[r²SCAN] KNaLiAs (space group Pmn21): heat of formation = -0.6 eV/atom
[HSE06, with r²SCAN's spin-orbit correction] Ca2Ga2O5 (space group Pbcm): calculated photodiode Eg = 4.03 eV
[the Bethe-Salpeter equation (on r²SCAN's bands)] strontium peroxide (space group C2/c, no. 15), gap: G0W0: S1 exciton binding energy (BSE) = 2.299 eV, first bright exciton energy above S1 = 1509 meV, offset above S1 of the lowest singlet exciton that is not optically dark = 0.000 meV, total oscillator strength of the lowest bright exciton = 0.33 per nm³, oscillator strength of the first bright exciton along its strongest polarization direction = 1.0 per nm³, singlet–triplet exchange splitting of the lowest exciton = 1138.0 meV
[HSE06+D3] In2TeS4 (space group I4/m, no. 87): atomic volume = 24 Å³/atom
[HSE] CsRbHfO3 (space group P21/m, no. 11), temperature: 300: largest eigenvalue of the κl tensor at room temperature (HSE06 + BTE) = 2.15 W/m-K, orientation-averaged phonon thermal conductivity at room temperature excluding phonon-isotope scattering (BTE with the HSE06 hybrid functional) = 1.21 W/m-K, four-phonon scattering fraction for heat-carrying phonons at room temperature (BTE, HSE06) = 21.0 %, HSE06 BTE mean free path Λ50 at 50% thermal conductivity accumulation at room temperature = 2.7 nm, 300 K lattice thermal conductivity (LTC) along a from the Peierls–Boltzmann equation using HSE06 = 0.70 W/m-K, lattice thermal conductivity along the b axis at room temperature from the Boltzmann transport equation with HSE06 = 2.15 W/m-K
[r²SCAN, for the best-conducting or the mean polarisation] Mg5PdSi (space group P4/mmm) (remark: above a zero of ε1 at 1.57 eV that is too damped to count): lowest plasmon energy for the electric field along the most conductive direction or averaged over directions = 13.28 eV
[r²SCAN] GdLuO3 (space group R3c), (01-12) surface: surface energy σ = 1.2 J/m2
[r²SCAN] Fe7Co2(01-11) surface (space group P-3m1, no. 164): surface energy σ = 2.8 J/m2